Simulation summary

At the r2SCAN+D4 level, Zn2P2S6 (C2/m) shows a min. optical phonon freq. (Γ point) of 56 cm^-1, a frequency of the highest optical mode at the Γ point (LO–TO splitting included) of 602 cm^-1 and a lowest principal value of static ε_r of 4.87.